Calculated properties

According to HSE06 ΔSCF on r2SCAN+rVV10 geometries, a surface Al atom (bonded to 5 O, and to N of the adsorbate; 1.9 Å below the adsorbate-free surface's top heavy atom) beside intact adsorbed benzotriazole on amorphous Al2O3 with 7.2 OH per nm² (coverage 0.90 per nm²) (remark: its lab check passed, but had no case like this; one small patch, and a learned potential made the glass; the surface is metastable, as it has a lower form) has a XPS chemical shift of Al 2p3/2 from the substrate component of 0.55 eV.